Calculations on GaVTi2 in P4/mmm with DFT (r2SCAN) (remark: metallic, and in good metals electrons carry most of the heat) yield a bulk over shear modulus of 2.92, a longitudinal sound speed of 5.73 km/s, a transverse sound speed of 2.78 km/s, a mean sound speed of 3.12 km/s, a Debye temperature of 372 K and a minimum lattice thermal conductivity of 1.0 W/(m K).